Computed values

Within DFT (r2SCAN), YCo$_{2}$Zn$_{10}$ (Fmmm, no. 69) is found to have a shear modulus of 53.7 GPa, a Young's modulus of 138 GPa, a Poisson ratio of 0.28, a density of 7.57 g/cm³, a hydrostatic bulk modulus of 106 GPa and a universal anisotropy index of 0.43.

Within hybrid DFT (HSE06), KBaFeF$_{6}$ (P312, no. 149) is found to have a computed band gap of 5.46 eV.